Relaxed structures from a DFT study of Sb on Co's site at the basal ⟨a⟩ edge dislocation in Co (P63/mmc)

They can include metastable forms and reference structures, such as a clean host or a free molecule. Learned potentials proposed many of the starting structures, and made any amorphous part.

The defect in the dipole's cell (Co743Sb, net moment 1231.3 μB), relaxed in RPBE with the first 506 atoms held:
744
Lattice="39.1538 0 0 0.0682 24.4975 2.1788 0 0 8.7151" pbc="T T T"
Co 9.427 5.296 0.511
Co 12.111 5.293 0.528
Co 4.012 5.225 0.642
Co 6.728 5.303 0.561
Co 14.832 5.261 0.603
Co 38.115 0.956 0.746
Co 1.569 1.085 0.725
Co 17.309 1.12 0.718
Co 4.181 1.202 0.7
Co 14.694 1.227 0.691
Co 6.795 1.272 0.68
Co 9.428 1.291 0.673
Co 12.07 1.279 0.676
Co 25.227 4.828 0.71
Co 27.77 4.785 0.712
Co 30.311 4.782 0.713
Co 32.853 4.818 0.712
Co 22.678 4.904 0.705
Co 35.397 4.888 0.71
Co 20.113 5.01 0.694
Co 37.952 4.985 0.704
Co 1.378 5.101 0.686
Co 17.511 5.135 0.667
Co 5.88 9.446 0.857
Co 10.704 9.447 0.927
Co 8.297 9.457 0.914
Co 13.114 9.45 0.887
Co 8.098 3.301 1.234
Co 10.758 3.294 1.22
Co 2.815 3.167 1.345
Co 16.056 3.208 1.316
Co 5.452 3.277 1.287
Co 13.414 3.287 1.257
Co 34.178 2.823 1.438
Co 21.295 2.939 1.408
Co 36.756 2.914 1.421
Co 0.197 3.033 1.391
Co 18.688 3.068 1.37
Co 26.546 6.84 1.409
Co 29.05 6.818 1.407
Co 31.555 6.834 1.409
Co 24.046 6.899 1.417
Co 34.058 6.886 1.416
Co 21.556 6.989 1.432
Co 36.555 6.968 1.428
Co 39.034 7.077 1.449
Co 33.972 10.98 1.388
Co 21.711 11.099 1.433
Co 36.426 11.074 1.426
Co 19.091 7.109 1.463
Co 2.326 7.209 1.496
Co 16.668 7.256 1.538
Co 19.27 11.233 1.478
Co 38.873 11.199 1.466
Co 2.159 11.333 1.507
Co 16.831 11.371 1.524
Co 38.774 15.333 1.453
Co 2.073 15.455 1.482
Co 4.541 15.55 1.504
Co 16.923 15.485 1.489
Co 7.018 15.61 1.521
Co 9.498 15.634 1.53
Co 11.977 15.621 1.527
Co 14.454 15.571 1.511
Co 4.726 7.351 1.606
Co 4.603 11.448 1.552
Co 7.053 11.51 1.598
Co 9.497 11.519 1.625
Co 11.937 11.513 1.614
Co 14.385 11.471 1.573
Co 7.105 7.394 1.748
Co 14.284 7.38 1.679
Co 9.499 7.357 1.81
Co 11.901 7.366 1.789
Co 8.084 5.301 2.708
Co 10.768 5.293 2.689
Co 13.466 5.29 2.739
Co 2.685 5.163 2.847
Co 16.184 5.202 2.819
Co 5.364 5.279 2.782
Co 24.104 8.946 2.848
Co 26.58 8.887 2.831
Co 29.059 8.865 2.824
Co 31.539 8.88 2.83
Co 34.017 8.931 2.846
Co 36.408 13.135 2.837
Co 36.815 0.895 2.934
Co 0.264 1.021 2.915
Co 2.875 1.147 2.892
Co 18.617 1.054 2.909
Co 5.487 1.244 2.867
Co 16.001 1.18 2.883
Co 8.109 1.286 2.854
Co 10.75 1.288 2.852
Co 13.384 1.26 2.861
Co 26.499 4.802 2.89
Co 29.041 4.779 2.891
Co 31.582 4.795 2.891
Co 34.124 4.849 2.89
Co 23.953 4.862 2.887
Co 36.673 4.933 2.886
Co 0.084 5.042 2.875
Co 21.398 4.954 2.88
Co 18.818 5.07 2.862
Co 21.639 9.041 2.872
Co 36.488 9.019 2.867
Co 38.945 9.135 2.894
Co 19.189 9.169 2.905
Co 2.234 9.27 2.934
Co 19.297 13.301 2.887
Co 38.848 13.268 2.879
Co 2.138 13.397 2.919
Co 16.854 13.429 2.932
Co 38.682 17.392 2.898
Co 2 17.507 2.923
Co 17 17.535 2.927
Co 4.494 17.596 2.936
Co 14.507 17.618 2.94
Co 6.996 17.656 2.944
Co 9.501 17.681 2.947
Co 12.005 17.668 2.946
Co 1.774 21.559 2.94
Co 17.234 21.588 2.938
Co 4.356 21.657 2.92
Co 6.929 21.723 2.91
Co 12.077 21.736 2.91
Co 14.652 21.68 2.919
Co 9.502 21.751 2.907
Co 16.754 9.315 2.956
Co 4.665 9.403 2.997
Co 14.325 9.43 3.032
Co 4.591 13.5 2.958
Co 14.402 13.522 2.971
Co 7.047 13.562 2.987
Co 9.499 13.581 2.998
Co 11.949 13.57 2.994
Co 38.328 21.434 2.974
Co 9.501 9.449 3.107
Co 7.091 9.462 3.068
Co 11.908 9.45 3.091
Co 6.774 3.299 3.437
Co 9.428 3.297 3.399
Co 12.088 3.293 3.412
Co 1.503 3.099 3.549
Co 17.375 3.14 3.523
Co 4.133 3.23 3.496
Co 14.736 3.26 3.465
Co 35.466 2.864 3.609
Co 19.995 3.001 3.57
Co 38.051 2.971 3.586
Co 27.798 6.824 3.586
Co 30.302 6.821 3.586
Co 22.799 6.94 3.602
Co 25.295 6.865 3.591
Co 32.807 6.855 3.591
Co 35.308 6.923 3.6
Co 20.319 7.046 3.622
Co 37.798 7.02 3.615
Co 1.109 7.141 3.646
Co 35.2 11.022 3.585
Co 37.65 11.134 3.625
Co 20.49 11.164 3.634
Co 37.553 15.265 3.612
Co 0.845 15.397 3.647
Co 3.142 19.59 3.646
Co 15.861 19.616 3.647
Co 5.689 19.667 3.643
Co 8.231 19.712 3.642
Co 10.772 19.718 3.642
Co 13.314 19.685 3.644
Co 36.955 23.383 3.635
Co 0.411 23.512 3.613
Co 18.601 23.545 3.607
Co 3.012 23.633 3.595
Co 5.606 23.722 3.579
Co 13.402 23.739 3.573
Co 15.998 23.662 3.589
Co 8.2 23.768 3.565
Co 10.802 23.773 3.561
Co 17.873 7.18 3.671
Co 3.531 7.281 3.721
Co 0.939 11.266 3.665
Co 18.051 11.304 3.68
Co 3.38 11.396 3.708
Co 15.61 11.429 3.727
Co 18.152 15.428 3.654
Co 3.305 15.506 3.672
Co 15.69 15.533 3.68
Co 5.779 15.585 3.692
Co 8.258 15.627 3.706
Co 10.738 15.632 3.709
Co 13.216 15.601 3.699
Co 0.583 19.487 3.654
Co 15.473 7.331 3.782
Co 5.828 11.487 3.755
Co 8.277 11.519 3.794
Co 10.717 11.517 3.803
Co 13.16 11.499 3.775
Co 5.916 7.396 3.861
Co 13.095 7.382 3.925
Co 8.299 7.373 3.97
Co 10.701 7.354 3.988
Co 6.728 5.302 4.919
Co 9.427 5.296 4.868
Co 12.111 5.294 4.886
Co 14.694 1.227 5.049
Co 6.795 1.272 5.037
Co 9.428 1.291 5.031
Co 12.07 1.279 5.034
Co 1.378 5.101 5.043
Co 17.511 5.135 5.024
Co 4.011 5.226 4.999
Co 14.831 5.261 4.96
Co 25.342 8.911 5.017
Co 27.82 8.871 5.004
Co 30.299 8.868 5.004
Co 32.779 8.901 5.016
Co 22.87 8.989 5.038
Co 35.254 8.971 5.035
Co 37.628 13.2 5.037
Co 38.115 0.956 5.104
Co 1.569 1.085 5.083
Co 17.309 1.12 5.075
Co 4.181 1.202 5.058
Co 25.227 4.828 5.067
Co 27.77 4.785 5.07
Co 30.311 4.782 5.07
Co 32.853 4.818 5.07
Co 22.678 4.904 5.063
Co 35.397 4.888 5.068
Co 20.113 5.01 5.052
Co 37.952 4.985 5.061
Co 20.412 9.102 5.065
Co 37.719 9.074 5.058
Co 1.014 9.201 5.09
Co 17.97 9.241 5.106
Co 3.45 9.34 5.14
Co 0.915 13.334 5.078
Co 18.077 13.368 5.088
Co 3.363 13.453 5.117
Co 15.628 13.481 5.131
Co 0.76 17.452 5.092
Co 3.245 17.555 5.109
Co 5.744 17.63 5.119
Co 13.257 17.647 5.123
Co 15.755 17.58 5.113
Co 8.248 17.673 5.125
Co 10.753 17.679 5.126
Co 0.477 21.499 5.134
Co 3.067 21.612 5.108
Co 15.941 21.639 5.106
Co 5.642 21.695 5.093
Co 8.215 21.742 5.087
Co 10.789 21.749 5.087
Co 13.364 21.713 5.092
Co 5.88 9.446 5.214
Co 15.539 9.382 5.171
Co 13.114 9.45 5.245
Co 5.819 13.536 5.153
Co 8.274 13.576 5.174
Co 10.724 13.579 5.176
Co 13.175 13.552 5.164
Co 10.704 9.447 5.285
Co 8.297 9.457 5.272
Co 5.452 3.278 5.645
Co 8.099 3.301 5.591
Co 10.759 3.294 5.577
Co 13.414 3.287 5.615
Co 0.197 3.033 5.748
Co 18.688 3.068 5.727
Co 2.815 3.167 5.703
Co 16.056 3.208 5.674
Co 33.972 10.98 5.746
Co 6.902 23.75 5.75
Co 9.5 23.775 5.739
Co 12.103 23.761 5.744
Co 34.178 2.823 5.795
Co 21.295 2.939 5.766
Co 36.756 2.914 5.778
Co 26.546 6.84 5.767
Co 29.05 6.818 5.765
Co 31.555 6.834 5.767
Co 24.046 6.899 5.774
Co 34.058 6.886 5.774
Co 21.556 6.989 5.789
Co 36.555 6.968 5.786
Co 19.091 7.109 5.82
Co 39.034 7.077 5.806
Co 21.711 11.099 5.791
Co 36.426 11.074 5.784
Co 19.27 11.233 5.835
Co 38.873 11.199 5.823
Co 38.774 15.333 5.81
Co 2.073 15.455 5.839
Co 16.923 15.485 5.847
Co 38.447 19.429 5.842
Co 1.865 19.542 5.828
Co 4.416 19.633 5.823
Co 17.138 19.57 5.829
Co 6.96 19.694 5.821
Co 9.501 19.72 5.82
Co 12.043 19.706 5.822
Co 14.587 19.655 5.824
Co 38.261 23.447 5.803
Co 1.712 23.575 5.783
Co 17.298 23.608 5.777
Co 4.309 23.683 5.766
Co 14.7 23.706 5.76
Co 2.326 7.209 5.854
Co 16.668 7.256 5.895
Co 2.159 11.333 5.865
Co 4.603 11.448 5.91
Co 16.831 11.371 5.882
Co 14.385 11.471 5.93
Co 4.541 15.55 5.861
Co 7.018 15.61 5.879
Co 9.498 15.634 5.888
Co 11.977 15.621 5.884
Co 14.454 15.571 5.869
Co 4.726 7.352 5.964
Co 14.284 7.38 6.036
Co 7.053 11.51 5.956
Co 9.497 11.519 5.982
Co 11.937 11.513 5.972
Co 7.105 7.393 6.106
Co 11.901 7.366 6.147
Co 9.498 7.357 6.167
Co 10.768 5.293 7.047
Co 5.364 5.28 7.14
Co 8.084 5.301 7.065
Co 13.467 5.29 7.097
Co 2.875 1.147 7.249
Co 5.487 1.244 7.225
Co 16.001 1.18 7.24
Co 8.109 1.286 7.211
Co 10.75 1.288 7.21
Co 13.385 1.26 7.218
Co 26.499 4.802 7.247
Co 29.041 4.779 7.249
Co 31.582 4.795 7.249
Co 34.124 4.849 7.248
Co 23.953 4.862 7.244
Co 36.673 4.933 7.244
Co 0.084 5.042 7.233
Co 21.398 4.954 7.237
Co 18.818 5.07 7.22
Co 2.685 5.163 7.205
Co 16.184 5.202 7.176
Co 24.104 8.946 7.205
Co 26.58 8.887 7.188
Co 29.059 8.865 7.181
Co 31.539 8.88 7.188
Co 34.017 8.931 7.204
Co 21.639 9.041 7.229
Co 36.488 9.019 7.225
Co 36.408 13.135 7.194
Co 19.297 13.3 7.245
Co 38.848 13.268 7.237
Co 36.815 0.895 7.292
Co 0.264 1.021 7.273
Co 18.617 1.054 7.266
Co 38.945 9.135 7.252
Co 19.189 9.169 7.262
Co 2.234 9.27 7.291
Co 16.754 9.314 7.314
Co 2.138 13.397 7.276
Co 16.854 13.429 7.289
Co 4.591 13.5 7.315
Co 14.402 13.522 7.328
Co 7.047 13.562 7.345
Co 38.682 17.392 7.256
Co 2 17.507 7.28
Co 17.001 17.535 7.285
Co 4.494 17.596 7.293
Co 14.507 17.618 7.297
Co 6.996 17.656 7.302
Co 9.501 17.681 7.305
Co 12.005 17.668 7.304
Co 38.328 21.434 7.332
Co 1.774 21.558 7.298
Co 17.234 21.588 7.296
Co 4.356 21.658 7.278
Co 6.929 21.723 7.268
Co 12.077 21.736 7.267
Co 14.652 21.68 7.276
Co 9.502 21.751 7.265
Co 4.665 9.403 7.354
Co 14.325 9.43 7.389
Co 7.091 9.461 7.426
Co 11.908 9.45 7.449
Co 9.499 13.581 7.356
Co 11.949 13.57 7.351
Co 9.501 9.449 7.464
Co 6.773 3.299 7.794
Co 9.428 3.296 7.756
Co 12.088 3.293 7.769
Co 14.736 3.26 7.823
Co 19.995 3.001 7.927
Co 38.051 2.971 7.944
Co 1.503 3.099 7.906
Co 17.375 3.14 7.881
Co 4.133 3.23 7.853
Co 27.798 6.824 7.944
Co 30.302 6.821 7.944
Co 25.295 6.865 7.948
Co 32.807 6.855 7.948
Co 35.2 11.022 7.943
Co 5.605 23.722 7.937
Co 13.402 23.739 7.93
Co 15.998 23.662 7.947
Co 8.2 23.768 7.922
Co 10.802 23.773 7.919
Co 35.466 2.864 7.967
Co 22.799 6.94 7.959
Co 35.308 6.923 7.958
Co 20.319 7.046 7.98
Co 37.798 7.02 7.973
Co 1.109 7.141 8.003
Co 17.873 7.18 8.028
Co 37.65 11.134 7.982
Co 20.49 11.164 7.992
Co 0.939 11.266 8.022
Co 18.051 11.304 8.037
Co 37.553 15.265 7.969
Co 0.845 15.397 8.005
Co 18.152 15.428 8.011
Co 3.305 15.506 8.03
Co 15.69 15.532 8.037
Co 5.779 15.585 8.049
Co 0.583 19.487 8.012
Co 3.142 19.59 8.003
Co 15.861 19.616 8.005
Co 5.689 19.667 8
Co 8.231 19.712 7.999
Co 10.772 19.718 8
Co 13.314 19.685 8.001
Co 36.955 23.383 7.993
Co 0.411 23.512 7.971
Co 18.601 23.545 7.965
Co 3.012 23.633 7.953
Co 3.531 7.281 8.078
Co 15.473 7.33 8.139
Co 3.38 11.396 8.066
Co 15.61 11.429 8.085
Co 5.828 11.487 8.112
Co 13.16 11.5 8.132
Co 8.258 15.627 8.063
Co 10.738 15.632 8.067
Co 13.216 15.601 8.056
Co 5.916 7.397 8.218
Co 8.276 11.519 8.152
Co 10.717 11.517 8.16
Co 8.298 7.372 8.327
Co 10.701 7.354 8.346
Co 13.095 7.382 8.282
Co 25.342 8.911 9.374
Co 27.82 8.871 9.362
Co 30.299 8.868 9.361
Co 32.779 8.901 9.373
Co 22.87 8.989 9.395
Co 35.254 8.971 9.392
Co 20.412 9.102 9.423
Co 37.719 9.074 9.416
Co 1.014 9.201 9.448
Co 37.628 13.2 9.395
Co 0.915 13.334 9.435
Co 18.077 13.368 9.446
Co 0.76 17.452 9.449
Co 5.642 21.695 9.45
Co 8.215 21.742 9.444
Co 10.789 21.749 9.444
Co 13.364 21.713 9.449
Co 17.97 9.241 9.464
Co 3.45 9.34 9.498
Co 15.539 9.382 9.529
Co 3.363 13.453 9.475
Co 5.819 13.536 9.511
Co 15.628 13.481 9.489
Co 8.274 13.576 9.531
Co 10.724 13.579 9.534
Co 13.175 13.551 9.521
Co 3.245 17.555 9.466
Co 5.744 17.63 9.477
Co 13.257 17.647 9.48
Co 15.755 17.58 9.471
Co 8.248 17.673 9.482
Co 10.753 17.679 9.484
Co 0.477 21.499 9.492
Co 3.066 21.612 9.465
Co 15.941 21.639 9.463
Co 1.712 23.575 10.14
Co 17.298 23.608 10.134
Co 4.309 23.683 10.124
Co 6.902 23.75 10.108
Co 14.7 23.706 10.117
Co 9.5 23.776 10.097
Co 12.103 23.761 10.102
Co 38.447 19.429 10.2
Co 1.865 19.542 10.185
Co 4.416 19.632 10.18
Co 17.138 19.57 10.187
Co 6.96 19.694 10.178
Co 9.501 19.72 10.178
Co 12.043 19.706 10.179
Co 14.587 19.655 10.181
Co 38.261 23.447 10.16
Co 19.92 0.991 0.739
Co 27.722 0.724 0.786
Co 30.326 0.732 0.79
Co 25.124 0.782 0.773
Co 32.925 0.766 0.777
Co 35.517 0.843 0.763
Co 22.525 0.869 0.756
Co 33.907 15.072 1.349
Co 29.03 2.746 1.446
Co 23.88 2.841 1.429
Co 26.457 2.772 1.441
Co 31.605 2.768 1.444
Co 26.613 10.928 1.367
Co 29.067 10.909 1.359
Co 31.519 10.924 1.367
Co 24.158 10.993 1.396
Co 24.249 15.095 1.359
Co 21.819 15.229 1.422
Co 36.336 15.196 1.411
Co 19.379 15.365 1.46
Co 26.671 16.995 2.646
Co 29.121 17.045 2.59
Co 31.494 17.1 2.608
Co 29.074 12.957 2.739
Co 33.866 17.12 2.728
Co 24.176 13.041 2.799
Co 26.628 12.967 2.761
Co 31.517 12.972 2.752
Co 33.965 13.028 2.794
Co 21.736 13.165 2.845
Co 24.31 17.148 2.757
Co 36.25 17.256 2.844
Co 23.824 0.817 2.941
Co 34.222 0.798 2.947
Co 21.223 0.927 2.926
Co 21.914 17.291 2.856
Co 19.475 17.422 2.903
Co 26.425 0.746 2.962
Co 29.022 0.72 2.972
Co 31.628 0.74 2.961
Co 22.432 21.338 2.995
Co 35.712 21.304 3.014
Co 19.819 21.469 2.958
Co 25.073 21.216 3.055
Co 30.427 21.191 3.113
Co 33.077 21.209 3.066
Co 27.748 21.264 3.159
Co 30.286 15.023 3.445
Co 27.841 10.914 3.54
Co 30.294 10.911 3.54
Co 25.456 15.03 3.5
Co 27.878 15.006 3.455
Co 32.698 15.034 3.495
Co 25.169 2.802 3.613
Co 27.744 2.755 3.623
Co 30.318 2.751 3.623
Co 32.891 2.791 3.62
Co 22.589 2.887 3.598
Co 32.746 10.946 3.555
Co 22.933 11.042 3.594
Co 25.384 10.954 3.56
Co 35.123 15.128 3.563
Co 23.032 15.157 3.573
Co 20.599 15.298 3.622
Co 23.817 23.299 3.644
Co 21.203 23.419 3.623
Co 34.517 19.248 3.727
Co 23.596 19.276 3.711
Co 20.981 19.401 3.668
Co 37.155 19.369 3.677
Co 18.411 19.516 3.654
Co 26.43 23.227 3.671
Co 29.098 23.208 3.677
Co 31.733 23.22 3.67
Co 34.349 23.278 3.657
Co 31.817 19.185 3.818
Co 26.271 19.158 3.862
Co 29.179 19.174 3.917
Co 27.89 17.121 4.747
Co 30.302 17.098 4.756
Co 32.677 17.09 4.838
Co 27.852 12.957 4.928
Co 30.294 12.964 4.921
Co 25.496 17.058 4.863
Co 25.403 12.999 4.961
Co 32.74 12.995 4.951
Co 22.956 13.098 5.001
Co 35.188 13.075 4.995
Co 20.518 13.233 5.045
Co 23.12 17.219 4.995
Co 35.051 17.185 4.975
Co 27.723 0.725 5.146
Co 30.329 0.727 5.145
Co 25.12 0.779 5.128
Co 32.928 0.766 5.131
Co 35.519 0.844 5.119
Co 22.521 0.871 5.111
Co 19.919 0.992 5.096
Co 37.46 17.325 5.056
Co 20.701 17.358 5.064
Co 18.242 17.48 5.096
Co 18.522 21.533 5.124
Co 34.399 21.248 5.217
Co 23.747 21.271 5.197
Co 21.12 21.406 5.152
Co 37.024 21.37 5.171
Co 26.401 21.187 5.285
Co 29.086 21.195 5.322
Co 31.757 21.195 5.269
Co 26.672 15.021 5.646
Co 29.081 15.028 5.615
Co 31.489 15.023 5.647
Co 26.613 10.928 5.725
Co 29.067 10.908 5.716
Co 31.519 10.925 5.725
Co 24.243 15.083 5.721
Co 33.91 15.071 5.708
Co 29.031 2.746 5.803
Co 23.88 2.841 5.785
Co 26.456 2.772 5.798
Co 31.605 2.768 5.8
Co 24.158 10.994 5.755
Co 21.817 15.228 5.779
Co 36.338 15.195 5.77
Co 19.378 15.365 5.819
Co 19.691 19.46 5.837
Co 27.758 23.2 5.85
Co 30.415 23.212 5.847
Co 33.043 23.243 5.842
Co 25.123 23.26 5.83
Co 35.653 23.328 5.824
Co 22.508 23.356 5.81
Co 19.899 23.484 5.793
Co 24.952 19.209 5.914
Co 33.171 19.206 5.943
Co 22.28 19.341 5.859
Co 35.848 19.309 5.876
Co 27.726 19.195 6.001
Co 30.448 19.189 6.006
Co 29.084 17.125 6.903
Co 26.703 17.101 6.955
Co 31.476 17.102 6.96
Co 26.624 12.971 7.117
Co 29.078 12.96 7.095
Co 31.516 12.976 7.112
Co 24.321 17.146 7.109
Co 33.854 17.124 7.087
Co 24.177 13.044 7.161
Co 33.965 13.029 7.152
Co 21.737 13.165 7.203
Co 21.92 17.292 7.215
Co 36.247 17.257 7.202
Co 26.42 0.745 7.314
Co 29.025 0.719 7.325
Co 31.632 0.748 7.318
Co 23.819 0.825 7.298
Co 34.223 0.801 7.305
Co 21.222 0.93 7.283
Co 19.477 17.422 7.262
Co 22.421 21.345 7.349
Co 19.818 21.47 7.315
Co 25.04 21.238 7.395
Co 33.089 21.218 7.419
Co 35.714 21.305 7.371
Co 27.741 21.183 7.49
Co 30.456 21.206 7.458
Co 27.877 15.005 7.788
Co 30.282 15.035 7.806
Co 27.841 10.912 7.895
Co 30.293 10.911 7.897
Co 32.746 10.947 7.912
Co 25.386 10.954 7.916
Co 25.463 15.048 7.858
Co 32.695 15.038 7.852
Co 35.122 15.129 7.92
Co 23.033 15.158 7.931
Co 25.169 2.802 7.972
Co 27.743 2.752 7.98
Co 30.317 2.751 7.981
Co 32.892 2.793 7.978
Co 22.588 2.889 7.957
Co 22.933 11.043 7.952
Co 20.6 15.298 7.979
Co 20.98 19.402 8.025
Co 37.155 19.369 8.034
Co 18.41 19.516 8.011
Co 26.431 23.228 8.01
Co 29.094 23.203 8.019
Co 31.737 23.228 8.027
Co 23.81 23.309 8.001
Co 34.35 23.281 8.015
Co 21.201 23.422 7.981
Co 26.214 19.197 8.054
Co 29.197 19.205 8.118
Co 31.83 19.196 8.144
Co 23.582 19.28 8.051
Co 34.518 19.25 8.085
Co 27.895 16.992 9.081
Co 30.286 17.135 9.109
Co 25.512 17.097 9.214
Co 32.666 17.093 9.195
Co 25.398 12.998 9.314
Co 27.853 12.955 9.279
Co 30.298 12.96 9.275
Co 32.741 12.997 9.309
Co 23.124 17.219 9.35
Co 35.045 17.187 9.329
Co 22.955 13.102 9.36
Co 35.188 13.076 9.352
Co 20.518 13.233 9.403
Co 37.459 17.325 9.413
Co 20.704 17.359 9.421
Co 18.242 17.48 9.453
Co 23.729 21.289 9.55
Co 21.117 21.407 9.51
Co 37.024 21.37 9.528
Co 18.522 21.532 9.482
Co 31.778 21.211 9.617
Co 34.4 21.248 9.576
Co 26.327 21.278 9.582
Co 29.159 21.27 9.628
Co 26.67 14.997 10
Co 29.081 15.008 9.973
Co 31.484 15.03 10.001
Co 22.282 19.342 10.219
Co 35.848 19.307 10.234
Co 19.69 19.46 10.195
Co 27.757 23.201 10.203
Co 30.432 23.221 10.213
Co 25.107 23.269 10.196
Co 33.049 23.251 10.204
Co 35.654 23.328 10.182
Co 22.502 23.363 10.171
Co 19.898 23.485 10.152
Co 24.84 19.214 10.26
Sb 27.711 19.193 10.336
Co 33.157 19.205 10.306
Co 30.583 19.194 10.361
